DFT results

Q: What does DFT (r2SCAN) give for M'-type TaGdO4 (species: Ge, start: crystal)?
A: The energy liberated on absorbing solid Ge is 0 eV per Ge atom and the relative mass increase Δm/m0 for the first Ge uptake step is 0.0 %.